DFT (r2SCAN) predicts that In4Hf2SnO12 (indium hafnium tin oxide) [P1] has an effective mass of electrons of 0.29 m_e.

LAK predicts that CsKInBi intermetallic [R3m] (at 0.5 GPa) has an effective mass of electrons of 0.55 m_e.

DFT (LDA) gives CaAgAsS4 [C2] an effective mass of electrons of 1.31 m_e.

DFT (LDA) gives Rb3AlF6 (rubidium aluminum fluoride) [I4/mmm] an effective mass of electrons of 0.51 m_e.

rVV10 predicts that C10H15N3O8 [P1] (remark: doubtful) has an effective mass of electrons of 4.36 m_e.

DFT (r2SCAN) gives Zn3S2Se [P-4m2] an effective mass of electrons of 0.17 m_e.

OFR2 predicts that YAuOS [Cmme] (-1% biaxial strain parallel to (001)) has an effective mass of electrons of 3.04 m_e.

WC predicts that SrCF [C2/m] (under biaxial strain of -4.5% in the (001) plane, other dimensions fixed) has an effective mass of electrons of 0.75 m_e.